Calculated properties

Formula; Symmetry; System; Theory; Volume [Å³/atom]
iron germanide Fe₅Ge; #164; -; GGA-PBEsol; 11.1
gadolinium niobium oxide Gd₃NbO₇; #20; at 5 gigapascals; SevenNet-l3i5 (machine-learned potential); 13.7
barium iridium aluminum oxide BaIrAlO₆; #163; -; GAM; 14.7
strontium titanium aluminum oxide Sr₃TiAl₂O₉; #164; +1% strain applied along the [0001] axis; r²SCAN; 11.4